Calculated properties

Crystal  Symmetry  Case  Method  Remark  Result
PbSnS2  -  sheet  DFT (PBE)  -  mean distance to the nearest neighbour 2.749 Å; height between the outermost atoms 2.504 Å; lattice constant a 7.029 Å; lattice constant b 7.042 Å; mean distance from S to its 4 nearest neighbours 2.770 Å
LaYTe6  Amm2  sheet, 1 layer  DFT (PBE)  doubtful: it includes the strain energy of another functional's geometry  formation energy -0.97 eV/atom
orthorhombic silver copper sulfide (AgCuS)  No. 63  (010)-oriented surface, 10.1 Å film  hybrid DFT (HSE06)  -  electron affinity 4.23 eV
Ga2Al2PSb3  Pm  Sn substituting for Sb (site 3 of 3), 8.33% Sn  DFT (PBEsol)  -  theoretical gap between filled and empty levels 0.000 eV
ordered AlSe0.5S0.5  -  iodine atom occupying a selenium lattice site in a sheet, 1 in 9  DFT (LDA)  doubtful: the moment doesn't fit the electron count, so bands are partly filled on this k-mesh  net spin moment of the cell 0.573 μB; largest spin moment on one atom 0.011 μB
tetragonal cerium iridium phosphide (CeIr2P2)  No. 129  -  DFT (PBEsol)  doubtful  density of states within about 0.2 eV of the Fermi level 0.766 states/eV per atom
tetragonal strontium tin phosphide (SrSnP)  No. 129  (100)-oriented surface, 8.6 Å film  PET-MAD-S 1.6 (machine-learned potential)  -  surface energy 0.75 J/m2
dolomite-type BaB2TiO6  -  antimony atom occupying a titanium lattice site, 1 in 4  DFT (PBEsol)  -  theoretical gap between filled and empty levels 0.000 eV